DFT results

Compound, Symmetry, Functional, Remark, Mean electron mass [electron masses]
InGaAl3P5, R3m, r2SCAN+rVV10, -, 0.35
Zn3Se2Te, I-4m2, vdW-DF-C09, -, 0.08
Bi4As2S3, P-3m1, r2SCAN+D3(BJ), -, 0.13
AlSiO3, P-31m, DFT-PBEsol, -, 1.06
Ga2Al2Te3Se3, Cm, rVV10, -, 0.10
Ba2SrH3O3Br3, R3, r2SCAN+D4, -, 0.39
FrCsIn2S4, C2, DFT-PBEsol, -, 0.30
Be2Zn3S2Se3, R3m, SOGGA, -, 0.18
Ga5N2P2As, Imm2, DFT-PBEsol, -, 0.07
HfSnSSe3, Cm, MN15-L, doubtful, 0.43
Rb3BrI2, P-3m1, DFT-PBEsol, -, 0.34
InAl3SbAs3, Pm, DFT-PBEsol, -, 0.08
Ga4Te3Se3, P1, DFT-PBEsol, -, 0.18
HfH2SeS, C2/m, HSE06+D3(BJ), -, 0.49
RbCd4P2As, P4/mmm, DFT (r2SCAN), -, 0.10
Cs4OBrI, I4mm, r2SCAN+D3(BJ)-ATM, -, 0.40
SnPb4Se2Te3, R3m, AM05, doubtful, 0.12
In5Al2As4P3, R3m, DFT-PBEsol, doubtful: the gap is so narrow that the bands may be inverted, 0.04
scandium(III) selenide, R-3c, DFT-PBEsol, -, 1.00
NaKPdC2, P3m1, DFT (r2SCAN), -, 0.32
Cu2CdSiSe4, I-42m, DFT-PBEsol, -, 0.05
Li2HgSiS2Se2, Fmm2, DFT (LDA), -, 0.20
Sn3AsO4F3, R3, r2SCAN+rVV10, -, 0.96
Cs2Cd2OSe2, C2/m, DFT-PBEsol, -, 0.21
Zn2Sn2AsSb3, C2, hybrid DFT (HSE06), -, 0.03
SrLaPS, R3m, TM, -, 0.36
GeGaAsTe, P3m1, r2SCAN+D3(BJ), doubtful: the gap is so narrow that the bands may be inverted, 0.21
NaLaTe2, R-3m, MS0, -, 0.52
CsTlSe, P4/nmm, DFT (r2SCAN), -, 0.49
Mg2SnGe2O8, C2/m, OFR2, -, 0.31
Ba2SnS4, P21/m, DFT-PBEsol, -, 0.43
Sb3O4I, P4/mmm, DFT-PBEsol, -, 0.20